First-principles data

1. Sc2N (P6_3mc, no. 186), +3.6% equibiaxial strain in (11-20): PBEsol wavenumber of the lowest-lying optical phonon at the Brillouin zone centre (negative if imaginary) 39.13 cm-1
2. montroydite (mercuric oxide) (Pnma, no. 62), ε_biax = +2% in the (001) plane, all other strains zero: r²SCAN+D3(BJ) wavenumber of the lowest-lying optical phonon at the Brillouin zone centre (negative if imaginary) 37.06 cm-1
3. SrLa2 (I4/mmm, no. 139): PET-OMat-S (machine-learned potential) wavenumber of the lowest-lying optical phonon at the Brillouin zone centre (negative if imaginary) 61.92 cm-1
4. ZnZrNi2 (P4/mmm, no. 123), using the MgZrNi2 cell parameters: r2SCAN wavenumber of the lowest-lying optical phonon at the Brillouin zone centre (negative if imaginary) 111.6 cm-1
5. mercury telluride (HgTe) (P3_221, no. 154), ε_biax = +2% in the (11-20) plane, all other strains zero: HSE06 wavenumber of the lowest-lying optical phonon at the Brillouin zone centre (negative if imaginary) 16.35 cm-1
6. D03 Ta3W (Fm-3m, no. 225): PBEsol wavenumber of the lowest-lying optical phonon at the Brillouin zone centre (negative if imaginary) 149.6 cm-1, electron-phonon coupling constant λ 0.593, conduction-electron mean free path at 300 K 6.045 nm
7. zirconium trisulfide (ZrS3) (P2_1/m, no. 11), uniaxially strained by +2% along [100]: r²SCAN+D3(BJ) wavenumber of the lowest-lying optical phonon at the Brillouin zone centre (negative if imaginary) 82.01 cm-1
8. As4Se2S (R-3m), at 1.5 GPa: r²SCAN+D3(BJ) wavenumber of the lowest-lying optical phonon at the Brillouin zone centre (negative if imaginary) 30.93 cm-1
9. BaCa4O5 (C2/m): r2SCAN wavenumber of the lowest-lying optical phonon at the Brillouin zone centre (negative if imaginary) 86.64 cm-1
10. KNa2Au3SbP (R3m, no. 160): r2SCAN wavenumber of the lowest-lying optical phonon at the Brillouin zone centre (negative if imaginary) 35.47 cm-1
11. TlCl2Br (Cm, no. 8): rVV10 wavenumber of the lowest-lying optical phonon at the Brillouin zone centre (negative if imaginary) 33.66 cm-1
12. Na2CdZn3AlGaO8 (P1, no. 1): r2SCAN wavenumber of the lowest-lying optical phonon at the Brillouin zone centre (negative if imaginary) 82.06 cm-1, relative permittivity εr (electronic contribution, averaged over directions) 3.458, orientationally averaged refractive index in the long-wavelength limit 1.859